DFT results

formula & space group & case & functional & remark & result \\
\hline
a single Pd adatom on Si(111), with one H on each top Si atom & - & - & transition-state theory on r²SCAN+rVV10 & this method missed its lab check on barriers; the adatom is metastable, as it's lower once it enters or rearranges the surface; it lies within the top layers, so is no ordinary adatom; the saddle lies beneath the surface & rate per path of hopping in the easiest direction (25 °C) 3.1e+09 s⁻¹; rate per path of hopping in the easiest direction (100 °C) 1.2e+10 s⁻¹; rate per path of hopping in the easiest direction (250 °C) 5.4e+10 s⁻¹ \\
4H-SiC & P63mc & complex formed by aluminum on the silicon site and aluminum on the silicon site (AlSi–AlSi), 4H polytype, charge 0, spin 1, on the quasi-cubic site of Si and the quasi-cubic site of Si, about Cs symmetry, nucleus: C with 3 Si at 1.86 Å and 1 Al at 1.97 Å, 3.26 Å from the atom with the most spin, mean of 2 alike & DD-PBE0 on HSE06 geometries & the ground state is unsure; probably depends on the cell's size & isotropic ¹³C hyperfine coupling a 1.95 MHz; axial ¹³C hyperfine coupling b (A∥ = a + 2b) 2.90 MHz; net spin on the atom (in its Voronoi cell) 0.077 electrons \\
polar orthorhombic Hf0.25Zr0.75O2 (space group 29) with cation-site Mg at 6.25% and compensating O vacancies on 3.12% of the O sublattice & - & fully relaxed at zero stress, one Zr23Hf7Mg2O62 special quasirandom structure, uniform switching path that exchanges the polar and spacer layers & r²SCAN+rVV10 & - & mean travel of the anions relative to the cations 0.491 Å; effective charge of an anion over its travel -1.98 e \\
pristine Pt(111) & - & Cl atom (in Cl2Ti; bonded to Ti; one of 2 alike) of the adsorbed product of the step TiCl3* → TiCl2* + Cl* (earlier: TiCl4 dissociates at its bond to Cl), surface concentration Γ = 0.94 nm⁻² & r²SCAN ΔSCF on r²SCAN+rVV10 geometries & its lab check passed, but had no case like this; the program warned about the relaxation's electronic state; the product may have lower forms & core-level Cl 2p3/2 binding energy (from the Fermi level, calibrated to one measured line) 197.90 eV \\
dissociation of adsorbed H2 into 2 H adatoms on Ir(111) at a Cp coverage of 1.2 nm⁻² & - & lateral cell area: 1.61 nm² & harmonic transition-state theory on rev-vdW-DF2 & this method missed its lab check on clean surfaces' barriers; the saddle is mainly another motion than the bond's breaking & log10 of the forward rate constant in s⁻¹ (200 °C) 11.0; log10 of the forward rate constant in s⁻¹ (300 °C) 11.3; log10 of the forward rate constant in s⁻¹ (400 °C) 11.5; log10 of the backward rate constant in s⁻¹ (300 °C, per site at unit coverages) 5.8; log10 of the reaction probability per collision from the gas (300 °C, if the layer doesn't block it) -1.0 \\
a 4-atom Au cluster on β-Si3N4(10-10) with 4.5 NH2 and 4.5 NH per nm² & - & lowest form found, unreacted with the surface & HSE06+D3(BJ)//r²SCAN+rVV10 & the same calculation in r2SCAN+rVV10 missed its lab check; may include a change of the surface itself & binding energy per atom against isolated adatoms (positive if bound) 1.36 eV; binding energy per atom against free atoms (positive if bound) 2.52 eV; energy to split into adsorbed clusters of 2 and 2 atoms 0.27 eV \\
third intermediate in the aqueous cleavage of the Si-Si bond of SiH3-SiH3 (a cluster model of silicon) by F⁻ & - & 2 further explicit waters, etchant at 1 mol/L, associative path; at this point: with the bond broken and a new group on the center & ωB97M-V/SMD//B3LYP-D4 & - & intrinsic atomic orbital charge on the central Si 1.06 e; intrinsic atomic orbital charge on the leaving Si -0.30 e \\
N_O near the a-Al2O3/a-In3GaZn2O8 interface & - & 4-coordinated site (all Al) in amorphous Al2O3, 5.3 Å away from interface 1 & HSE06 & one site in one model; shallow levels aren't counted & stable charge with the Fermi level at the VBM of amorphous In3GaZn2O8 1 e; stable charge with the Fermi level at the CBM of amorphous In3GaZn2O8 -1 e \\
surface-hydroxylated m-ZrO2(-111) (4.5 OH_br/nm²) & - & Si atom (bonded to O and 3 C) of intact adsorbed SiMe3(OEt), surface concentration Γ = 0.75 nm⁻² & HSE06 ΔSCF on r²SCAN+rVV10 geometries & its lab check passed, but had no case like this; a bond of the surface opens & core-level Si 2p3/2 binding energy (from the vacuum level of the adsorbate-free surface, calibrated to one measured line) 106.51 eV \\
monoclinic HfO2 & P21/c & complex formed by zirconium on the hafnium site and yttrium on the hafnium site (ZrHf–YHf), charge 0, spin 1/2, about C1 symmetry, nucleus: O with 1 Zr at 1.99 Å, 1 Hf at 2.10 Å and 1 Y at 2.16 Å, 2.9 Å from the atom with the most spin & r²SCAN on HSE06 geometries & in a test radical the isotropic part was over 25% off the all-electron value & isotropic ¹⁷O hyperfine coupling a -6.91 MHz; axial ¹⁷O hyperfine coupling b (A∥ = a + 2b) -6.35 MHz \\
amorphous Ga-Zn oxide (Ga:Zn = 2:1) & - & Ga atom (bonded to 4 O; 3.63 Å from the defect) at interstitial H (charge -1; as H on metal; nearest metals Ga at 1.6 Å, Zn at 1.9 Å, Ga at 3.0 Å, Ga at 3.3 Å and Ga at 3.6 Å) & r2SCAN & not checked against measurements; a learned potential made the glass; usually not the lowest form at this charge; includes a lasting rearrangement of the glass; without the cell's charged background, about 0.2 eV higher per unit of positive charge; with the core hole its sign may differ & initial-state Ga 1s binding-energy shift (relative to its element's mean in the defect-free film) 0.24 eV; initial-state Ga 1s binding-energy shift (relative to the same atom without the defect) 0.18 eV \\
pristine Ni(111) & - & O atom (in C5MoO5; bonded to C, and to Ni of the surface; one of 2 alike) of reacted Mo(CO)6 (split into C5MoO5 (on Ni) and CO (on Ni)), surface concentration Γ = 1.20 nm⁻² & PBEsol ΔSCF on r²SCAN+rVV10 geometries & not checked against measurements; other products may be lower & core-level O 1s binding-energy shift (relative to O bonded to C in gaseous hexacarbonylmolybdenum, after adding the adsorbate-free surface's work function) -3.43 eV \\